Computed values

PW91 run on wurtzite BN finished: lowest optical-branch frequency at the BZ center (negative for an imaginary mode) = 471.5 1/cm
PBEsol run on HfN (space group P6_3/mmc), at 15 GPa finished: lowest optical-branch frequency at the BZ center (negative for an imaginary mode) = 146.8 1/cm
PET-MAD-S 1.6 (machine-learned potential) run on CuAu-I ordered In0.5Ga0.5As, +3% uniaxial strain along [110], other dimensions held finished: lowest optical-branch frequency at the BZ center (negative for an imaginary mode) = 69.09 1/cm
LDA run on AgO (space group P4_2/mmc), +1.5% biaxial strain in the (001) plane finished: lowest optical-branch frequency at the BZ center (negative for an imaginary mode) = 122.5 1/cm